Simulation summary

With LAK on r2SCAN geometries, we obtain for an O atom (bonded to 1 In, 1 Ga and 1 Zn; 3.40 Å from the defect) at an O vacancy holding one H (charge +1; as H on metal; the missing O was bonded to 1 Ga and 2 Zn; nearest metals Ga at 1.5 Å, Zn at 2.0 Å, Zn at 2.6 Å, Ga at 2.9 Å and Ga at 2.9 Å) in amorphous InGaZnO4 quenched at 3 K/ps (remark: such values missed their lab check; a learned potential made the glass; includes a lasting rearrangement of the glass) a ¹⁷O quadrupolar coupling constant C_Q of -4.50 MHz. Calculations on a Ti atom (bonded to 4 O, and to O of the surface) of intact adsorbed Ti(OMe)4 on a-Al2O3 (7.2 OH/nm²) (coverage 0.90 per nm²) with PBEsol ΔSCF on r2SCAN+rVV10 geometries (remark: its lab check passed, but had no case like this; one small patch, and a learned potential made the glass; the surface is metastable, as it has a lower form; its calibration, in a metal, may not carry over; less sure, as electrons probably drifted into a level that the hole pulls down; less sure for a transition metal in a compound) yield a Ti 2p3/2 BE (vs. E_vac of the adsorbate-free surface, one-point calibration to experiment) of 462.60 eV. With r2SCAN+rVV10, we obtain for perovskite-type SrTiO3 co-doped on the Ti sublattice with 1 Y and 1 Nb per 4 formula units (lowest arrangement found, stress-free, space group P1) (remark: not checked against measurements) an O contribution to the valence band maximum of 0.92, an Y contribution to the valence band maximum of 0.05, a Ti-projected weight of the conduction band edge of 0.87 and an O-projected weight of the conduction band edge of 0.10. With HSE06, we obtain for a Si atom (bonded to 2 O at 1.63 to 1.65 Å and 2 Si at 2.33 to 2.44 Å; 0.4 Å into the Si from the Si/SiO2 interface at the channel's lower face) in a stack of La-doped HfO2/SiO2 dielectric stack on the (001) surface of silicon (remark: one small model of the interface) a net charge on Si from ground-state IAO population analysis of 1.08 e. Calculations on one triplet O2 molecule in a-SiBCN containing 8 at.% H (Si28B24N54C8H10 cell) (at one cell's lowest site, centred 3 Å from the nearest atom of the undisturbed glass, closest contact O to H 2.60 Å) with r2SCAN on r2SCAN+rVV10 geometries (remark: not checked against measurements; the glass is a bond-switching model; the search can miss sites where the gas takes an electron or reacts) yield an incorporation energy relative to the isolated gas species (negative if bound) of -0.12 eV. With harmonic transition-state theory on RPBE//rev-vdW-DF2, we obtain for SiH2Br2* decomposition to SiHBr2* + H* on the Si termination of C49-TiSi2(021) in the a < c < b cell setting (remark: DFT didn't follow the whole path) a log10(k_rev/s⁻¹) at 300 °C, per site at unit coverages of 3.3 and a log10 of the reaction probability per gas-surface collision at 300 °C of -9.6. Calculations on the reaction O-SiMe2(NMe2)* + H2O2 → O-SiMe2(OOH)* + HNMe2 (co-reactant's ligand exchange; following O-H* + SiMe2(NMe2)2 → O-SiMe2(NMe2)* + HNMe2; the grafted Si is bonded to one O of the surface) on α-cristobalite SiO2(101) with 4.9 single silanols per nm² (1.63 nm² cell) with RPBE//r2SCAN+rVV10 (remark: r2SCAN+rVV10 missed its lab check on barriers; a higher saddle may lie on the way; a lower path may exist) yield an activation energy with respect to the adsorbed reactant of 1.23 eV, an energy of the transition state above the separated reactants of 0.96 eV, a reverse reaction barrier relative to the adsorbed product state of 1.92 eV and an Ea,overall incl. desorption (largest energy increase from any state to a later one) of 1.23 eV. With DD-RSH-CAM, we obtain for H_O in wurtzite beryllia (remark: the carriers may be the host's own; a further charge may be stable; this method missed its lab check) an upper limit of the stable charge-state range of 1 e and a lowest stable charge state of -1 e.